r2SCAN+SOC predicts that free holes in monoclinic C$_7$H$_5$KOS (C2/c, No. 15) (remark: The holes are so heavy that they may hop rather than move in bands, which the calculation assumes) has a Seebeck coefficient at 900 K (doping 1e+18 per cm³) of 812 μV/K, a Seebeck coefficient at 900 K (doping 1e+19 per cm³) of 614 μV/K, a Seebeck coefficient at 900 K (doping 1e+20 per cm³) of 415 μV/K and a Seebeck coefficient at 900 K (doping 1e+21 per cm³) of 215 μV/K.
r2SCAN+SOC predicts that holes in Bi10Mo3O24 (C2) (remark: The holes are so heavy that they may hop rather than move in bands, which the calculation assumes) has a Seebeck coefficient at 900 K (doping 1e+18 per cm³) of 819 μV/K, a Seebeck coefficient at 900 K (doping 1e+19 per cm³) of 620 μV/K, a Seebeck coefficient at 900 K (doping 1e+20 per cm³) of 422 μV/K and a Seebeck coefficient at 900 K (doping 1e+21 per cm³) of 224 μV/K.
HSE06+SOC gives electrons in the conduction band of monoclinic AlPO$_4$ (P2$_1$, No. 4) a Seebeck coefficient at 900 K (doping 1e+18 per cm³) of -562 μV/K, a Seebeck coefficient at 900 K (doping 1e+19 per cm³) of -365 μV/K and a Seebeck coefficient at 900 K (doping 1e+20 per cm³) of -179 μV/K.
HSE06+SOC gives electrons in the conduction band of monoclinic AgInGa$_4$Te$_8$ (C2, No. 5) a Seebeck coefficient at 900 K (doping 1e+18 per cm³) of -452 μV/K, a Seebeck coefficient at 900 K (doping 1e+19 per cm³) of -300 μV/K and a Seebeck coefficient at 900 K (doping 1e+20 per cm³) of -136 μV/K.
HSE06+SOC gives free holes in triclinic PdSe$_6$Br$_2$ (P$\bar{1}$, No. 2) a Seebeck coefficient at 900 K (doping 1e+18 per cm³) of 703 μV/K, a Seebeck coefficient at 900 K (doping 1e+19 per cm³) of 506 μV/K, a Seebeck coefficient at 900 K (doping 1e+20 per cm³) of 311 μV/K and a Seebeck coefficient at 900 K (doping 1e+21 per cm³) of 133 μV/K.
HSE06+SOC gives holes in Mg2ZnN2 (C2/m) a Seebeck coefficient at 900 K (doping 1e+18 per cm³) of 828 μV/K, a Seebeck coefficient at 900 K (doping 1e+19 per cm³) of 629 μV/K, a Seebeck coefficient at 900 K (doping 1e+20 per cm³) of 431 μV/K and a Seebeck coefficient at 900 K (doping 1e+21 per cm³) of 230 μV/K.
r2SCAN+SOC gives electrons in the conduction band of monoclinic C$_4$H$_8$BNaO$_4$ (C2/c, No. 15) a Seebeck coefficient at 900 K (doping 1e+18 per cm³) of -699 μV/K, a Seebeck coefficient at 900 K (doping 1e+19 per cm³) of -501 μV/K, a Seebeck coefficient at 900 K (doping 1e+20 per cm³) of -304 μV/K and a Seebeck coefficient at 900 K (doping 1e+21 per cm³) of -119 μV/K.
HSE06+SOC predicts that electrons in the conduction band of triclinic Ba$_3$Te$_4$O$_{11}$ (P$\bar{1}$, No. 2) has a Seebeck coefficient at 900 K (doping 1e+18 per cm³) of -696 μV/K, a Seebeck coefficient at 900 K (doping 1e+19 per cm³) of -498 μV/K, a Seebeck coefficient at 900 K (doping 1e+20 per cm³) of -299 μV/K and a Seebeck coefficient at 900 K (doping 1e+21 per cm³) of -97 μV/K.